Simulation summary

According to HSE06, hexagonal La3HfSb5 (space group P63/mcm) (r2SCAN structure) (remark: without dispersion, so weakly bound layers or chains may lie too far apart) has a mean Fermi velocity vF of 8.49 ×10⁵ m/s.